First-principles data

According to HSE06@PBE, the (010) face of orthorhombic KCNS (6.6 Å film) has an EA of 1.37 eV.
According to r2SCAN, a sheet of ordered Hf₀.₆Ti₀.₄S₀.₈Se₁.₂ has an EA of 5.43 eV.
At the LDA+U level, the (110) face of wolframite NiWO₄ (10.6 Å film) (remark: not the ground state) shows an EA of 6.26 eV.
At the HSEsol level, the (001) face of RuInO₄ (P2/c) (7.8 Å film) (remark: not the ground state) shows an EA of 5.03 eV.